DFT results

According to RPBE on r2SCAN+rVV10 geometries, a w-Al0.75Sc0.25N(0001) capacitor (W(110) electrodes, shorted, V = 0) (monodomain layer 8 cation planes thick, lower-fraction cation ordered into zigzag chains, abrupt junctions, bcc W strained to be commensurate with the layer) (remark: the same calculation in HSE06 missed its lab check; the electrode is strained by up to 6.7%) has an electron barrier height for polarization directed away from the interface of 1.23 eV, an n-type Schottky barrier with polarisation pointing towards the interface of 2.09 eV, a hole SBH at the interface on the tail side of the polarization vector of 2.60 eV and a hole injection barrier at the electrode to which the polarization points of 1.74 eV.

According to HSE06 band edges on the r2SCAN+rVV10 line-up, a shorted MFM stack of NbN(110)/o-Hf0.5Zr0.5O2(001) (Pca21)/NbN(110) (tFE = 8 cation layers, ordered cations, B1-NbN strained to the FE lattice, abrupt monodomain model, P vs. cubic fluorite) (remark: this method missed its lab check) has an electron barrier height for polarization directed away from the interface of 2.20 eV, an n-type Schottky barrier with polarisation pointing towards the interface of 0.85 eV, a hole SBH at the interface on the tail side of the polarization vector of 3.55 eV and a hole injection barrier at the electrode to which the polarization points of 4.90 eV.

According to PBEsol on r2SCAN+rVV10 geometries, a short-circuited W(110)/Hf0.5Zr0.5O2(100)/W(110) capacitor with a tetragonal (P42/nmc) film (8 cation planes thick, ordered alloy, clamped to the polar phase's lattice, pseudocubic indices, fourfold axis in the plane along the polar phase's long axis, bcc W strained to fit the film, abrupt single-domain model) (remark: the same calculation in HSE06 missed its lab check) has an electron injection barrier (average of top and bottom contacts) of 0.93 eV and a p-type SBH (average of both contacts) of 3.33 eV.

According to HSE06 band edges on the r2SCAN+rVV10 line-up, a shorted metal-ferroelectric-metal structure of Pca2_1 HfO2(111) with N-terminated MoN(0001) as top and bottom electrodes (film: 6 cation layers, single domain, electrodes: NiAs-type MoN strained to film, interfaces: abrupt, polarization reference: cubic fluorite) (remark: this method missed its lab check; the electrode is strained by up to 5.9%; an electrode reconstructed) has an electron barrier height for polarization directed away from the interface of 3.85 eV, an n-type Schottky barrier with polarisation pointing towards the interface of 3.60 eV, a hole SBH at the interface on the tail side of the polarization vector of 2.24 eV and a hole injection barrier at the electrode to which the polarization points of 2.48 eV.

According to RPBE on r2SCAN+rVV10 geometries, a shorted capacitor of wurtzite Al0.67Sc0.33N (0001) between Mo(110) electrodes (8 cation planes thick, ordered alloy with zigzag chains of the rarer cation, bcc Mo strained to fit the film, abrupt single-domain model, with 2/3 N added for each outermost cation at its top interface, polarized away from the top interface) (remark: the same calculation in HSE06 missed its lab check; an electrode reconstructed) has an electron barrier height for polarization directed away from the interface of 1.59 eV, an n-type Schottky barrier with polarisation pointing towards the interface of 1.20 eV, a hole SBH at the interface on the tail side of the polarization vector of 1.29 eV and a hole injection barrier at the electrode to which the polarization points of 1.67 eV.

At the PBEsol with a finer k-mesh on r2SCAN+rVV10 geometries level, (001)-oriented polar orthorhombic HfO2 (space group Pca2_1) between short-circuited (110)-oriented molybdenum electrodes (6 cation layers thick, bcc Mo strained to match the film, single domain with abrupt interfaces, polarization relative to cubic fluorite) (remark: the same calculation in HSE06 missed its lab check; the film is so thin that its interfaces distort its middle) shows an electron barrier height for polarization directed away from the interface of 1.71 eV, an n-type Schottky barrier with polarisation pointing towards the interface of 1.92 eV, a hole SBH at the interface on the tail side of the polarization vector of 2.72 eV and a hole injection barrier at the electrode to which the polarization points of 2.52 eV.

According to self-consistent HSE06 on r2SCAN+rVV10 geometries, a short-circuited Ti(0001)/wurtzite AlN(0001)/Ti(0001) capacitor (8 cation planes thick, hcp Ti strained to fit the film, single domain) (remark: the same calculation in HSE06 missed its lab check; the electrode is strained by up to 5.9%; an interface reacted; a hybrid is unreliable in the metal) has an electron barrier height for polarization directed away from the interface of 2.37 eV, an n-type Schottky barrier with polarisation pointing towards the interface of 3.49 eV, a hole SBH at the interface on the tail side of the polarization vector of 3.33 eV and a hole injection barrier at the electrode to which the polarization points of 2.21 eV.

At the spin-polarized r2SCAN+rVV10 on geometries relaxed without spin level, a (001)-oriented ferroelectric BaTiO3 film (P4mm) sandwiched between short-circuited iridium-terminated IrAl(001) electrodes (16 cation planes thick, ending in TiO2 below and BaO above, CsCl-type IrAl strained to fit the film, abrupt single-domain model, polarized toward the top interface) (remark: the same calculation in HSE06 missed its lab check; the electrode is strained by up to 6.2%) shows an electron barrier height for polarization directed away from the interface of 0.39 eV, an n-type Schottky barrier with polarisation pointing towards the interface of 0.73 eV, a hole SBH at the interface on the tail side of the polarization vector of 1.84 eV and a hole injection barrier at the electrode to which the polarization points of 1.50 eV.

According to r2SCAN+rVV10, a shorted capacitor of tetragonal (P4mm) BaTiO3 (001) between SrO-ended SrRuO3(001) electrodes (25 cation planes thick, ending in TiO2, cubic perovskite SrRuO3 strained to fit the film, abrupt single-domain model) (remark: the same calculation in HSE06 missed its lab check; a band edge is near the Fermi level in r2SCAN+rVV10, so carriers may spill into the film) has an electron barrier height for polarization directed away from the interface of 1.16 eV, an n-type Schottky barrier with polarisation pointing towards the interface of 0.25 eV, a hole SBH at the interface on the tail side of the polarization vector of 1.05 eV and a hole injection barrier at the electrode to which the polarization points of 1.96 eV.

At the LDA on r2SCAN+rVV10 geometries level, a (001)-oriented ferroelectric BaTiO3 film (P4mm) sandwiched between short-circuited rhodium-terminated RhAl(001) electrodes (monodomain ferroelectric of 17 cation planes with TiO2 terminations, CsCl-type RhAl epitaxially strained to it, atomically sharp interfaces) (remark: the same calculation in HSE06 missed its lab check; the electrode is strained by up to 5.7%; carriers spilled into the film in r2SCAN+rVV10, so barriers and fields reflect a pinned band edge, not the interface) shows an electron barrier height for polarization directed away from the interface of 0.15 eV, an n-type Schottky barrier with polarisation pointing towards the interface of -0.27 eV, a hole SBH at the interface on the tail side of the polarization vector of 1.61 eV and a hole injection barrier at the electrode to which the polarization points of 2.03 eV.

According to PBEsol with a finer k-mesh on r2SCAN+rVV10 geometries, a short-circuited Ru(0001)/wurtzite AlN(0001)/Ru(0001) capacitor (6 cation planes thick, hcp Ru strained to fit the film, abrupt single-domain model) (remark: the same calculation in HSE06 missed its lab check; the film is so thin that its interfaces distort its middle; sensitive to the k-mesh) has an electron barrier height for polarization directed away from the interface of 2.57 eV, an n-type Schottky barrier with polarisation pointing towards the interface of 2.70 eV, a hole SBH at the interface on the tail side of the polarization vector of 1.65 eV and a hole injection barrier at the electrode to which the polarization points of 1.52 eV.

According to HSE06 band edges on the r2SCAN+rVV10 line-up, a shorted capacitor of wurtzite AlN (0001) between Rh(111) electrodes (8 cation planes thick, fcc Rh strained to fit the film, abrupt single-domain model) (remark: this method missed its lab check) has an electron barrier height for polarization directed away from the interface of 3.49 eV, an n-type Schottky barrier with polarisation pointing towards the interface of 3.41 eV, a hole SBH at the interface on the tail side of the polarization vector of 2.18 eV and a hole injection barrier at the electrode to which the polarization points of 2.26 eV.

According to RPBE on r2SCAN+rVV10 geometries, (001)-oriented polar orthorhombic HfO2 (space group Pca2_1) between short-circuited (111)-oriented gold electrodes (film: 8 cation layers, single domain, electrodes: FCC Au strained to film, interfaces: abrupt, polarization reference: cubic fluorite) (remark: the same calculation in HSE06 missed its lab check; an electrode reconstructed) has an electron barrier height for polarization directed away from the interface of 2.94 eV, an n-type Schottky barrier with polarisation pointing towards the interface of 2.95 eV, a hole SBH at the interface on the tail side of the polarization vector of 1.67 eV and a hole injection barrier at the electrode to which the polarization points of 1.67 eV.

At the r2SCAN+rVV10 level, a wurtzite-type GaN(0001) capacitor with N-terminated NbN(111) electrodes at zero bias (8-cation-layer monodomain film, abrupt interfaces, NaCl-type NbN strained to match) (remark: the same calculation in HSE06 missed its lab check; in GaN, electron barriers came out too high and hole barriers too low) shows an electron barrier height for polarization directed away from the interface of 1.52 eV, an n-type Schottky barrier with polarisation pointing towards the interface of 1.09 eV, a hole SBH at the interface on the tail side of the polarization vector of 0.81 eV and a hole injection barrier at the electrode to which the polarization points of 1.24 eV.

According to LDA on r2SCAN+rVV10 geometries, FE BaTiO3 (tetragonal, P4mm, (001) orientation) contacted on both sides by TiC(001) electrodes shorted together (16 cation planes thick, ending in TiO2 below and BaO above, rock-salt TiC strained to fit the film, abrupt single-domain model, polarized toward the top interface) (remark: the same calculation in HSE06 missed its lab check; the electrode is strained by up to 8.2%; a band edge may be pinned at the Fermi level) has an electron barrier height for polarization directed away from the interface of 0.62 eV, an n-type Schottky barrier with polarisation pointing towards the interface of 0.14 eV, a hole SBH at the interface on the tail side of the polarization vector of 1.15 eV and a hole injection barrier at the electrode to which the polarization points of 1.63 eV.

At the LDA on r2SCAN+rVV10 geometries level, a wurtzite-type Ga0.67Sc0.33N(0001) capacitor with N-terminated TaN(111) electrodes at zero bias (8 cation layers, ordered alloy whose minority cations form zigzag chains, rocksalt TaN pseudomorphic to the film, single ferroelectric domain, abrupt junctions) (remark: the same calculation in HSE06 missed its lab check; the electrode is strained by up to 6.5%; an electrode reconstructed) shows an electron barrier height for polarization directed away from the interface of 1.40 eV, an n-type Schottky barrier with polarisation pointing towards the interface of 1.08 eV, a hole SBH at the interface on the tail side of the polarization vector of 1.67 eV and a hole injection barrier at the electrode to which the polarization points of 1.99 eV.

At the LDA on r2SCAN+rVV10 geometries level, a wurtzite-type Al0.67Sc0.33N(0001) capacitor with Ti-terminated TiN(111) electrodes at zero bias (12 cation layers, ordered alloy whose minority cations form zigzag chains, rocksalt TiN pseudomorphic to the film, single ferroelectric domain, abrupt junctions) (remark: the same calculation in HSE06 missed its lab check; the electrode is strained by up to 5.6%) shows an electron barrier height for polarization directed away from the interface of 0.49 eV, an n-type Schottky barrier with polarisation pointing towards the interface of 1.42 eV, a hole SBH at the interface on the tail side of the polarization vector of 2.34 eV and a hole injection barrier at the electrode to which the polarization points of 1.41 eV.

According to PBEsol on r2SCAN+rVV10 geometries, a wurtzite-type Al0.67Sc0.33N(0001) capacitor with Si-terminated CoSi2(111) electrodes at zero bias (8 cation planes thick, ordered alloy with zigzag chains of the rarer cation, fluorite-type CoSi2 strained to fit the film, abrupt single-domain model) (remark: the same calculation in HSE06 missed its lab check; an electrode reconstructed) has an electron barrier height for polarization directed away from the interface of 0.73 eV, an n-type Schottky barrier with polarisation pointing towards the interface of 0.87 eV, a hole SBH at the interface on the tail side of the polarization vector of 2.10 eV and a hole injection barrier at the electrode to which the polarization points of 1.97 eV.

According to LDA on r2SCAN+rVV10 geometries, a wurtzite AlN(0001) thin film sandwiched between TiN(110) electrodes under short-circuit conditions (8-cation-layer monodomain film, abrupt interfaces, NaCl-type TiN strained to match) (remark: the same calculation in HSE06 missed its lab check; the electrode is strained by up to 6.0%) has an electron barrier height for polarization directed away from the interface of 3.16 eV, an n-type Schottky barrier with polarisation pointing towards the interface of 1.76 eV, a hole SBH at the interface on the tail side of the polarization vector of 1.11 eV and a hole injection barrier at the electrode to which the polarization points of 2.52 eV.

At the LDA on r2SCAN+rVV10 geometries level, a short-circuited Co(0001)/wurtzite AlN(0001)/Co(0001) capacitor (8 cation planes thick, hcp Co strained to fit the film, abrupt single-domain model) (remark: the same calculation in HSE06 missed its lab check; an electrode reconstructed) shows an electron barrier height for polarization directed away from the interface of 2.56 eV, an n-type Schottky barrier with polarisation pointing towards the interface of 2.63 eV, a hole SBH at the interface on the tail side of the polarization vector of 1.76 eV and a hole injection barrier at the electrode to which the polarization points of 1.69 eV.

At the TASK on r2SCAN+rVV10 geometries level, a shorted metal-ferroelectric-metal structure of Pca2_1 Hf0.5Zr0.5O2(001) with Ti-terminated TiN(111) as top and bottom electrodes (8 cation planes thick, ordered alloy, at -2% biaxial strain, rock-salt TiN strained to fit the film, abrupt single-domain model, polarization counted from cubic fluorite) (remark: the same calculation in HSE06 missed its lab check) shows an electron barrier height for polarization directed away from the interface of 1.24 eV, an n-type Schottky barrier with polarisation pointing towards the interface of 0.70 eV, a hole SBH at the interface on the tail side of the polarization vector of 4.09 eV and a hole injection barrier at the electrode to which the polarization points of 4.64 eV.

At the HSE06 band edges on the r2SCAN+rVV10 line-up level, a shorted capacitor of polar (Pca21) ZrO2 (111) between N-ended MoN(0001) electrodes (6 cation planes thick, NiAs-type MoN strained to fit the film, abrupt single-domain model, polarization counted from cubic fluorite) (remark: this method missed its lab check; an electrode reconstructed; the film became distorted at an interface) shows an electron barrier height for polarization directed away from the interface of 3.36 eV, an n-type Schottky barrier with polarisation pointing towards the interface of 3.05 eV, a hole SBH at the interface on the tail side of the polarization vector of 2.19 eV and a hole injection barrier at the electrode to which the polarization points of 2.50 eV.

At the PBEsol on r2SCAN+rVV10 geometries level, a shorted MFM stack of NiAl(110)/o-ZrO2(001) (Pca21)/NiAl(110) (film: 8 cation layers, single domain, electrodes: CsCl-type NiAl strained to film, interfaces: abrupt, polarization reference: cubic fluorite) (remark: the same calculation in HSE06 missed its lab check; the electrode is strained by up to 7.8%; an electrode reconstructed) shows an electron barrier height for polarization directed away from the interface of 1.23 eV, an n-type Schottky barrier with polarisation pointing towards the interface of 0.87 eV, a hole SBH at the interface on the tail side of the polarization vector of 2.64 eV and a hole injection barrier at the electrode to which the polarization points of 2.99 eV.

According to LDA on r2SCAN+rVV10 geometries, (001)-oriented polar orthorhombic HfO2 (space group Pca2_1) between short-circuited (0001)-oriented hafnium electrodes (8 cation layers, hexagonal close-packed Hf strained into lattice match with the film, sharp-interface monodomain model, P relative to Fm-3m fluorite) (remark: the same calculation in HSE06 missed its lab check; the electrode is strained by up to 5.6%) has an electron barrier height for polarization directed away from the interface of 0.97 eV, an n-type Schottky barrier with polarisation pointing towards the interface of 1.39 eV, a hole SBH at the interface on the tail side of the polarization vector of 3.35 eV and a hole injection barrier at the electrode to which the polarization points of 2.94 eV.